Mo3ReS6Te2 (No. 25), neutral interstitial tellurium, relative to the pure elements, supercell of 24 atoms / MACE-MPA-0 (machine-learned potential) (remark: doubtful: it includes the strain energy of another functional's geometry) / defect formation energy: 3.81 eV
ordered MgGe0.5Si0.5O3 (No. 14) / MS0 (remark: doubtful: it includes the strain energy of another functional's geometry) / formation energy: -2.50 eV per atom
Nb5Se4 (No. 87), niobium-site bismuth (7-fold site), 1-in-15 replacement / SG4 / ΔE_sub: 3.61 eV
Hf2ZrTaSi2 (Fmm2), (110) surface, 8.9 Å film / HSE06 / theoretical electronic band gap: 0.00 eV
cubic Laves phase NbCo2, niobium-site iridium, 1-in-8 replacement / OFR2 (remark: doubtful) / net spin magnetic moment per cell: 7.153 μB / maximum local spin moment: 0.565 μB
Sc5FeZn4 (No. 123), (110)-oriented surface, 9.1 Å slab / HSE06 (remark: doubtful) / work function φ: 3.81 eV
LaAuAs (No. 194), (11-20)-oriented surface, 6.6 Å slab / GGA-PBEsol / average nearest-neighbor distance ⟨dNN⟩: 2.750 angstrom / film thickness (nucleus to nucleus): 4.725 angstrom / shortest interatomic contact: 2.522 angstrom
MgScPt, slab cut parallel to the (001) plane, slab thickness of about 8 Å, surface indexed in the ordered cell / HSE06 / theoretical electronic band gap: 0.00 eV
Au7In6Sb2 (No. 164) / GGA-PBEsol / formation energy: -0.12 eV per atom
CrP2 (No. 12), (100)-oriented surface, 7.1 Å slab / GGA-PBEsol / work function φ: 4.69 eV
Zr2Ni3Sn2 (No. 160), (11-20)-oriented surface, 10.9 Å slab / r²SCAN / average nearest-neighbor distance ⟨dNN⟩: 2.596 angstrom / film thickness (nucleus to nucleus): 9.050 angstrom / shortest interatomic contact: 2.492 angstrom
alpha-Cu3V2O8 (P-1), Al substituting for Cu (4-fold site), 1 in 6 / r2SCAN+rVV10 / net spin magnetic moment per cell: 4 μB / maximum local spin moment: 0.641 μB
Sr2CaIr (No. 62), neutral missing calcium atom, periodic cell with 32 atoms / HSE03 / density of electronic states g(E) within roughly 0.4 eV on either side of the Fermi level: 0.430 states/eV per atom
Hf2CrN3 (No. 71), neutral hydrogen in an interstitial position, periodic cell with 30 atoms / HSE06 / density of electronic states g(E) within roughly 0.4 eV on either side of the Fermi level: 0.183 states/eV per atom / spin polarisation near the Fermi level: -12.15 % / net spin magnetic moment per cell: 13.38 μB / maximum local spin moment: 2.904 μB
Cd3S2Te (No. 186), (10-10)-oriented surface, 3.7 Å slab / r²SCAN / electron affinity: 3.54 eV
Ti2Al, (010) film, about 9 Å thick / LDA / density of electronic states g(E) within roughly 0.2 eV on either side of the Fermi level: 1.262 states/eV per atom
Hf4VC5, slab cut parallel to the (001) plane, ~11 Å thick ({100} of the parent cubic lattice), outermost C replaced by Ge / rev-vdW-DF2 / density of electronic states g(E) within roughly 0.2 eV on either side of the Fermi level: 0.539 states/eV per atom
RhCu4Al5, slab cut parallel to the (110) plane, ~9 Å thick ({310} of the parent cubic lattice), outermost Cu replaced by Co / HSE06 (remark: doubtful) / work function φ: 4.13 eV
Cd2Zn4S5Se (No. 8), neutral interstitial selenium, relative to the pure elements, supercell of 36 atoms / PET-OMat-S+D3(BJ) (machine-learned potential) / defect formation energy: 1.79 eV
Sr2SiF8 (C2/m), (001) surface, 4.4 Å film / HSE06 / γ_surf: 0.32 J/m²
GaAlNAs (No. 8), neutral aluminum on the gallium site (next to 3 N), periodic cell with 36 atoms / GGA-PBEsol / mean outward displacement of first-shell atoms from the defect site: -0.060 angstrom / maximum change in position of a host atom: 0.075 angstrom
CrPt6Ga (No. 123), gallium-site cadmium, 1-in-4 replacement / GGA-PBEsol / density of electronic states g(E) within roughly 0.4 eV on either side of the Fermi level: 0.924 states/eV per atom / spin polarisation near the Fermi level: 43.13 % / net spin magnetic moment per cell: 9.036 μB / maximum local spin moment: 2.515 μB
Ta2WTeS5 (No. 8) / SG4 (remark: doubtful: it includes the strain energy of another functional's geometry) / formation energy: -0.82 eV per atom
AlSiCN (No. 156), (11-20)-oriented surface, 6.2 Å slab / MVS / ionization potential: 5.50 eV